DFT results

- thermal ALD of MoSi2 on Si-terminated hexagonal MoSi2(10-11) from MoO2Cl2, then SiCl4, then H2, doses: 10 Pa for 2 s then 100 Pa for 10 s then 100 Pa for 10 s, with 5 s purges: a mean-field microkinetic model on RPBE//rev-vdW-DF2 (worse than guessing on published processes) (remark: this model missed its lab check; some by-products' volatility is assumed; saturation is unsure, as dense layers rebuild the surface; no growth of MoSi2, with solid SiO2 favoured; that may be false, as this functional puts deposition too far uphill) net Mo growth per cycle (100 °C) 0.00 atoms/nm², net Si growth per cycle (100 °C) 0.00 atoms/nm², net Mo growth per cycle (200 °C) 0.00 atoms/nm², net Si growth per cycle (200 °C) 0.00 atoms/nm², net Mo growth per cycle (300 °C) 0.00 atoms/nm², net Si growth per cycle (300 °C) 0.00 atoms/nm²
- stepped Si(001)-(2×1) with rebonded SB steps, H-terminated except at the reaction site, reaction Si2H6(g) → Si2H5* + H* (dissociative adsorption; Si2H5 goes to the Ge atom and H to the Si atom) at two neighbouring rebonded atoms at a step's foot (bare Si and bare Ge), 4.73 nm² surface cell: rev-vdW-DF2//r2SCAN+rVV10 (remark: not checked against measurements) adsorption energy before reaction (negative if bound) -0.71 eV, reaction energy (from the separated reactants to the product) -2.37 eV
- missing O atom near the interface of amorphous HfO₂ with amorphous InGaZnO₄, distance from interface 1 into the amorphous HfO₂: 0.0 Å: TASK (remark: one site in one model; one charge is only metastable; includes a wider rearrangement of the stack; a lower structure may be missing; the same calculation in HSE06 missed its lab check) transition level above valence band of amorphous InGaZnO4 (+2/+1) 3.26 eV, transition level above valence band of amorphous InGaZnO4 (+2/0) 2.63 eV
- clean GaN (101̄0), reaction GaH(g) → GaH* (adsorption of a growth species), 1.32 nm² surface cell: r2SCAN+rVV10 (remark: not checked against measurements) adsorption energy (negative if bound) -2.64 eV